First-principles data

HSE06 predicts that Si3Ge2Sn in P3m1 has a theoretical widest gap near the Fermi level of 0.854 eV and a theoretical gap between filled and empty levels of 0.854 eV. PBE predicts that orthorhombic B<sub>4</sub>AlAs<sub>5</sub> in Imm2 (remark: doubtful) has a hole mass (harmonic mean over directions) of 0.275 m_e. PBEsol predicts that hexagonal CrNbC<sub>2</sub> in P-6m2 (remark: doubtful: it includes the strain energy of another functional's geometry) has an energy of formation of -0.06 eV/atom. r2SCAN+SOC predicts that the (010) orthorhombic TiTaSi<sub>4</sub> surface in Amm2 (3.5 Å thick film) (remark: doubtful: it includes the strain energy of another functional's geometry) has a surface energy of 2.10 J/m2. MACE-MPA-0 (machine-learned potential) gives orthorhombic W<sub>2</sub>TiVO<sub>8</sub> in Cmmm (remark: doubtful: it relaxed to a cell whose proportions differ from the given one's by over 8%; without LO-TO splitting) a top optical phonon of 655 cm-1. PBEsol gives silver-site copper in rhombohedral Na<sub>3</sub>AgO in R-3m (substitution level 1/7) a lattice constant a of 6.494 Å, a lattice constant c of 7.950 Å, a mean distance from the doped site to its 12 nearest neighbours of 3.233 Å and a change in volume per atom of -0.402 %. PBEsol gives tetragonal YLaSb<sub>2</sub>Te<sub>2</sub> in P4mm (remark: doubtful) a density of states within about 0.4 eV of the Fermi level of 0.216 states/eV per atom. B3LYP+D3(BJ) predicts that Mo substituting for V in sulvanite Cu3VS4 in P-43m (1 in 4) has a theoretical gap between filled and empty levels of 0.000 eV, a net spin moment of the cell of 1 μB and a largest spin moment on one atom of 0.537 μB. PBE predicts that the (11-20) rhombohedral In<sub>5</sub>P<sub>4</sub>As surface in R3m (6.4 Å thick film) has a mean distance to the nearest neighbour of 2.571 Å, a distance between the film's outermost nuclei of 4.925 Å and a shortest distance between two atoms of 2.540 Å. LDA gives Cl substituting for S in Sn3SSe5 in P3m1 (1 in 4) (remark: doubtful: it includes the strain energy of another functional's geometry) a substitution energy of -0.68 eV. PBEsol gives the (11-20) rhombohedral In<sub>4</sub>AlP<sub>5</sub> surface in R3m (6.2 Å thick film) an ionization energy of 5.36 eV. PET-OMAD-S (machine-learned potential) gives GaAl3PSbAs2 in Pm a shear modulus (Hill average) of 33.88 GPa, a Young's modulus (Hill average) of 86.45 GPa, a highest zone-centre vibration of the computed cell of 411.3 cm⁻¹, an energy of mixing from GaAl3PAs3 and GaAl3PSb3 in the Pm structure of 19.78 meV/atom, a Poisson's ratio (Hill average) of 0.276 and a Vickers hardness (empirical estimate) of 5.116 GPa.